Calculated properties

LAK + Boltzmann transport with a constant mean free path run on LuIrSi [Pnma], r2SCAN-relaxed structure, b < a < c (remark: the same calculation in r2SCAN missed its lab check; the mean Hall coefficient's sign depends on the scattering that is assumed) finished: low-field ordinary Hall constant at 295 K for a field applied along the a direction (positive if hole-like) = 3.97 ×10⁻¹⁰ m³/C, ordinary Hall coefficient for B ∥ b and ω_cτ ≪ 1 at 295 K (R_H < 0 for electrons) = 0.508 ×10⁻¹⁰ m³/C, low-field ordinary Hall coeff. (295 K, B ∥ c, n-type negative) = -12.0 ×10⁻¹⁰ m³/C, direction-averaged ordinary low-field Hall coefficient R_H at 295 K (negative for electrons) = -2.50 ×10⁻¹⁰ m³/C
r2SCAN + Boltzmann transport with electron-phonon scattering run on elemental gallium (Ga) [Cmcm], axes a < c < b (remark: this method missed its lab check on Hall coefficients for a constant mean free path; the lattice has imaginary phonons at 295 K in one or more functionals) finished: low-field ordinary Hall constant at 295 K for a field applied along the a direction (positive if hole-like) = -0.179 ×10⁻¹⁰ m³/C, ordinary Hall coefficient for B ∥ b and ω_cτ ≪ 1 at 295 K (R_H < 0 for electrons) = -0.028 ×10⁻¹⁰ m³/C, low-field ordinary Hall coeff. (295 K, B ∥ c, n-type negative) = -0.130 ×10⁻¹⁰ m³/C, direction-averaged ordinary low-field Hall coefficient R_H at 295 K (negative for electrons) = -0.112 ×10⁻¹⁰ m³/C, phonon-limited Hall mobility at 295 K from direction-averaged transport coefficients = 1.2 cm²/Vs
r2SCAN with spin–orbit coupling + Boltzmann transport with a constant relaxation time run on TaRhTe4 [Pmn2_1], r²SCAN geometry, a < b < c setting (remark: the same calculation in r2SCAN missed its lab check on Hall coefficients for a constant mean free path; without dispersion, so weakly bound layers or chains may lie too far apart; its Fermi surface is small, so slight doping could change this greatly; so anisotropic that a polycrystal's value can lie far from the mean) finished: low-field ordinary Hall constant at 295 K for a field applied along the a direction (positive if hole-like) = 561 ×10⁻¹⁰ m³/C, ordinary Hall coefficient for B ∥ b and ω_cτ ≪ 1 at 295 K (R_H < 0 for electrons) = 267 ×10⁻¹⁰ m³/C, low-field ordinary Hall coeff. (295 K, B ∥ c, n-type negative) = 88.9 ×10⁻¹⁰ m³/C, direction-averaged ordinary low-field Hall coefficient R_H at 295 K (negative for electrons) = 305 ×10⁻¹⁰ m³/C
r2SCAN with spin–orbit coupling + Boltzmann transport with a constant relaxation time run on CaPd2Ge2 [I4/mmm], r2SCAN structure (remark: the same calculation in r2SCAN missed its lab check on Hall coefficients for a constant mean free path) finished: low-field ordinary Hall constant at 295 K for a field applied along the a direction (positive if hole-like) = 1.69 ×10⁻¹⁰ m³/C, low-field ordinary Hall coeff. (295 K, B ∥ c, n-type negative) = 0.149 ×10⁻¹⁰ m³/C, direction-averaged ordinary low-field Hall coefficient R_H at 295 K (negative for electrons) = 1.18 ×10⁻¹⁰ m³/C
LAK + Boltzmann transport with a constant mean free path run on ScPtGa [Pnma], r2SCAN-relaxed structure, b < a < c (remark: the same calculation in r2SCAN missed its lab check; a component's sign depends on the scattering that is assumed; so anisotropic that a polycrystal's value can lie far from the mean) finished: low-field ordinary Hall constant at 295 K for a field applied along the a direction (positive if hole-like) = 3.19 ×10⁻¹⁰ m³/C, ordinary Hall coefficient for B ∥ b and ω_cτ ≪ 1 at 295 K (R_H < 0 for electrons) = -0.202 ×10⁻¹⁰ m³/C, low-field ordinary Hall coeff. (295 K, B ∥ c, n-type negative) = -0.702 ×10⁻¹⁰ m³/C, direction-averaged ordinary low-field Hall coefficient R_H at 295 K (negative for electrons) = 0.761 ×10⁻¹⁰ m³/C
PBEsol + Boltzmann transport with a constant relaxation time run on W2CoB2 [Immm], r²SCAN geometry, a < b < c setting (remark: the same calculation in r2SCAN missed its lab check on Hall coefficients for a constant mean free path; the mean Hall coefficient's sign depends on the scattering that is assumed) finished: low-field ordinary Hall constant at 295 K for a field applied along the a direction (positive if hole-like) = 0.139 ×10⁻¹⁰ m³/C, ordinary Hall coefficient for B ∥ b and ω_cτ ≪ 1 at 295 K (R_H < 0 for electrons) = -1.61 ×10⁻¹⁰ m³/C, low-field ordinary Hall coeff. (295 K, B ∥ c, n-type negative) = 1.08 ×10⁻¹⁰ m³/C, direction-averaged ordinary low-field Hall coefficient R_H at 295 K (negative for electrons) = -0.132 ×10⁻¹⁰ m³/C
LAK + Boltzmann transport with a constant mean free path run on Cu3Al [Pmmn], r²SCAN geometry, a < c < b setting (remark: the same calculation in r2SCAN missed its lab check) finished: low-field ordinary Hall constant at 295 K for a field applied along the a direction (positive if hole-like) = 0.737 ×10⁻¹⁰ m³/C, ordinary Hall coefficient for B ∥ b and ω_cτ ≪ 1 at 295 K (R_H < 0 for electrons) = 0.454 ×10⁻¹⁰ m³/C, low-field ordinary Hall coeff. (295 K, B ∥ c, n-type negative) = 0.360 ×10⁻¹⁰ m³/C, direction-averaged ordinary low-field Hall coefficient R_H at 295 K (negative for electrons) = 0.517 ×10⁻¹⁰ m³/C
r2SCAN with spin–orbit coupling + Boltzmann transport with a constant mean free path run on YIrSi [Pnma], r2SCAN-relaxed structure, b < a < c (remark: the same calculation in r2SCAN missed its lab check; the mean Hall coefficient's sign depends on the scattering that is assumed) finished: low-field ordinary Hall constant at 295 K for a field applied along the a direction (positive if hole-like) = 3.07 ×10⁻¹⁰ m³/C, ordinary Hall coefficient for B ∥ b and ω_cτ ≪ 1 at 295 K (R_H < 0 for electrons) = 2.24 ×10⁻¹⁰ m³/C, low-field ordinary Hall coeff. (295 K, B ∥ c, n-type negative) = -8.26 ×10⁻¹⁰ m³/C, direction-averaged ordinary low-field Hall coefficient R_H at 295 K (negative for electrons) = -0.985 ×10⁻¹⁰ m³/C